Computed values

Ag$_3$InGa$_3$(0001) surface (space group P6$_3$/mmc, #194), 11.9 Å thin film / r2SCAN / work function: 4.36 eV
ZrTa$_3$Al$_2$C$_2$(11-20) surface (space group P3m1, #156), 4.7 Å thin film / r2SCAN / work function: 3.73 eV
half-Heusler ZrIrAs (space group F-43m), (110) surface, 17.2 Å film / rev-vdW-DF2 / work function: 4.14 eV
Bi2InSbTe6, (010) film, about 10 Å thick (on the ordered crystal's own axes), with Sc for the outermost Sb / PBEsol / work function: 4.05 eV
Ir$_2$CoGe$_4$, (110)-oriented film, approximately 10 Å thick, indexed in the ordered unit cell, with Al on the outermost Ge sites / r2SCAN / work function: 4.52 eV
CaY2Cu (space group P4/mmm), (110) surface, 4.9 Å film / HSEsol+SOC / work function: 2.98 eV
NbNiAs(100) surface (space group Pnma, #62), 6.2 Å thin film / TM / work function: 4.80 eV
tetragonal CsO$_2$(001) surface (space group I4/mmm, #139), 7.1 Å thin film / PBEsol / work function: 3.93 eV